Computed values

According to LDA, Te [C2/m] (remark: doubtful: it includes the strain energy of another functional's geometry) has a relative energy vs. the P3121 polymorph of 19.29 meV/atom.
According to GFN1-xTB (tight binding), rutile (TiO2) has a relative energy vs. the P3121 polymorph of -118.0 meV/atom.
According to PET-OMAD-S (machine-learned potential), zinc-blende HgSe [F-43m] has a relative energy vs. the P3121 polymorph of -84.30 meV/atom.
At the PBE level, SiO2 [P6222] shows a relative energy vs. the P3121 polymorph of 2.22 meV/atom.
According to LAK, Se [Pm-3m] (remark: doubtful: it includes the strain energy of another functional's geometry) has a relative energy vs. the P3121 polymorph of 350.5 meV/atom.
At the PBEsol level, HgTe [F-43m] shows a relative energy vs. the P3121 polymorph of -44.26 meV/atom.
At the PBE+D4 level, GaPO4 [I-4] shows a relative energy vs. the P3121 polymorph of 22.96 meV/atom.
According to PBEsol, low-cristobalite AlPO4 [C2221] (remark: doubtful: it includes the strain energy of another functional's geometry) has a relative energy vs. the P3121 polymorph of -0.39 meV/atom.
At the r2SCAN+D3(BJ) level, rutile GeO2 [P42/mnm] (remark: doubtful: it includes the strain energy of another functional's geometry) shows a relative energy vs. the P3121 polymorph of -116.5 meV/atom.